## MoSSe/MoSSe bilayer whose lower layer has its S side up and upper layer its S side down (Se-Mo-S then S-Mo-Se from the bottom), stacked midway between AbA BcB and AbA CaC, under -4% biaxial strain, stacking listed bottom to top, anions in uppercase
optB86b-vdW results
remark: not checked against measurements; sensitive to the choice of valence shells
E − E(AbA BcB): 14.33 meV per unit cell
d_int (distance between the layers' facing atomic planes): 3.173 Å

## WSSe/WSSe bilayer whose lower layer has its Se side up and upper layer its Se side down (S-W-Se then Se-W-S from the bottom), stacked midway between AbA BcB and AbA CaC, under -4% biaxial strain, stacking listed bottom to top, anions in uppercase
HSE06-D3(BJ) on r2SCAN+rVV10 geometries results
remark: not checked against measurements; sensitive to the layer spacing, which this method didn't relax
E − E(AbA BcB): 22.66 meV per unit cell

## bilayer of H-MoSTe (S-Mo-Te from the bottom) on H-MoSTe (Te-Mo-S from the bottom) in AbA AbA stacking, site order: bottom to top, uppercase = anion
HSE06-D3(BJ) on r2SCAN+rVV10 geometries results
remark: not checked against measurements; sensitive to the layer spacing, which this method didn't relax
E − E(AbA BcB): 143.20 meV per unit cell